Computed values

r2SCAN+rVV10 predicts that W on Hf's site near the interface of amorphous HfO2 on monolayer WSe2 (1.8 Å into the amorphous HfO2 from interface 1, at a site bonded to 5 O, Fermi level at the VBM of monolayer WSe2, against bcc W and hcp Hf) (remark: one site in one model; includes a wider rearrangement of the stack; not converged with the cell's size; not checked against measurements) has a defect formation energy in charge state -1 of 7.20 eV and a defect formation energy in charge state -2 of 8.72 eV. PBEsol on HSE06 geometries predicts that As on Ge's site next to a vacancy of O in rutile GeO2 in P42/mnm (charge 0, spin 1/2, about Cs symmetry, nucleus: O with 1 As at 1.90 Å and 2 Ge at 1.90 to 1.95 Å, 4.38 Å from the atom with the most spin) (remark: this charge is never the stable one) has a ¹⁷O isotropic hyperfine coupling constant of -15.1 MHz, an anisotropic ¹⁷O hyperfine coupling constant b (A∥ = a + 2b) of -2.66 MHz, an electric quadrupole interaction constant eQV_zz/h of O-17 of 8.52 MHz and a spin density integrated over the atom's Voronoi cell of 0.017 electrons.